Formula; Case; Functional; Remark; ⁶⁷Zn quadrupolar coupling constant C_Q [MHz]
amorphous InGaZnO4 (cooled at 270 K/ps); "Zn atom (bonded to 4 O; 3.84 Å from the defect) at interstitial H (charge -1; as a hydroxyl; nearest metals Ga at 2.5 Å, In at 2.7 Å, Zn at 3.0 Å, In at 3.4 Å and In at 3.5 Å)"; HSE06 on r²SCAN geometries; "such values missed their lab check; a learned potential made the glass; it may ionize in a larger cell; metals trap two of the electrons, and in HSE06 such forms are almost never as stable as charge +1"; -22.8